Simulation summary

Within r2SCAN+rVV10, the reaction H* + H* → H2(g) (recombinative desorption) at neighbouring atoms of two dimers in one row (Ge-H and Ge-H) on H-covered Si(001)-2×1, with its top two layers of Ge (2.36 nm² cell) is found to have a transition-state interatomic distance of the H–H bond made in the reaction of 0.78 Å, a TS bond length of the shorter of the two Ge–H bonds that are cleaved of 2.41 Å, a transition-state interatomic distance of the Ge–H bond broken in the reaction, larger of two values of 2.42 Å and a lower limit of the transition-state imaginary frequency of 161 cm⁻¹.